TiN(100) (clean surface), TiBr4 adsorbed on a full inhibitor layer of aniline (bound by aniline → C6H6N* + ½ H2; 4.5 per nm²), slab cell with a surface area of 1.78 nm²; optB88-vdW//r²SCAN+rVV10 (remark: not checked against measurements); ΔE$_{ads}$ for the molecularly adsorbed state (negative = stable): -0.57 eV
amorphous HfO$_2$ with 6.7 OH/nm², reaction [C3H4F3S]* + HfCl4 → Cl* + [C3H4F3S]HfCl3 at a full inhibitor layer of CF3C2H4SH (bound by CF3C2H4SH + OH* → C3H4SF3* + H2O; 3.3 per nm²), less one molecule per cell,, A = 1.19 nm², P = 10 Pa; transition-state theory on optB88-vdW//r²SCAN+rVV10 (remark: not checked against measurements; from a constrained structure, not a true saddle; one patch of a glass that a learned potential made; the constraint may raise the top; the products lie above the transition state; with estimated vibrations); log k (base 10, k in s⁻¹) for the surface reaction from the adsorbed state at 250 °C: -2.5